Simulation summary

crystal	space group	case	method	remark	result
α-cristobalite SiO2(101) with 4.9 single silanols per nm²	-	band of the Si-O stretch of OH bonded to Si (2 modes per cell) at the reacting site after the step Hf-O-H* + SiH(NMe2)3 → Hf-O-SiH(NMe2)2* + HNMe2 (earlier: HfCl4 binds at O-H and loses Cl as HCl, then H2O replaces the grafted group's Cl with OH, releasing HCl (three times)), 1.6 nm² cell	r2SCAN+rVV10	such values missed their lab check in r2SCAN+rVV10; the product may have lower forms	intensity-weighted band centre (harmonic) 969 cm⁻¹; harmonic frequency with H replaced by D 966 cm⁻¹
hexagonal La2O3	P-3m1	N on O's site next to a vacancy of O, charge 0, at a 4-fold site of O and a 6-fold site of O, Cs symmetry, local vibrational mode: the only one	PBEsol at r2SCAN's lattice	its lab check passed, but had no case like this; may lie within the host's longitudinal optical band	vibrational frequency in the harmonic approximation 541 cm⁻¹